## slab model of the orthorhombic Pbcn Hf0.5Zr0.5O2 (001) surface (free-standing, 2 cation layers), indexed on a 5.0 × 5.7 × 5.2 Å cell, Hf and Zr in alternate planes, bare
PBEsol on r2SCAN+rVV10 geometries results
remark: not checked against measurements
energy of the crystal that it was cut from relative to the bulk monoclinic (P21/c) phase: 146.6 meV per cation

## polar o-phase (Pca21) HfO2 (111) film with 5 layers of metal ions and vacuum on both sides, polar axis c, in-plane lattice relaxed, with areas as cut, bare
r2SCAN on r2SCAN+rVV10 geometries results
remark: not checked against measurements
energy of the crystal that it was cut from relative to the bulk monoclinic (P21/c) phase: 61.7 meV per cation
vacuum level at the polarization's positive face minus that at its negative face: -2.40 eV

## a free-standing (101) film of 4 cation layers cut from polar orthorhombic (Pca21) ZrO2, polar axis c, bare
PBEsol on r2SCAN+rVV10 geometries results
remark: not checked against measurements
energy of the crystal that it was cut from relative to the bulk monoclinic (P21/c) phase: 52.3 meV per cation
vacuum level at the polarization's positive face minus that at its negative face: -0.91 eV